According to r2SCAN+rVV10, SrCa2SiCl2 (Immm, #71) (remark: doubtful: the gap is so narrow that the bands may be crossed or inverted) has a calculated smallest direct gap of 0.172 eV.